Computed values

beta-Si3N4 [P63/m], interstitial Ti, charge +2, spin 1, about S6 symmetry, nucleus: N with 3 Si at 1.77 to 1.78 Å and 1 Ti at 2.39 Å, 2.39 Å from the atom with the most spin, mean of 6 alike by PBEsol on HSE06 geometries => ¹⁴N isotropic hyperfine coupling constant -0.51 MHz, ¹⁴N anisotropic hyperfine constant b (A∥ = a + 2b) -0.20 MHz, ¹⁴N quadrupole coupling constant e²qQ/h -1.22 MHz, N↑ − N↓ in the atom's Voronoi cell 0.013 electrons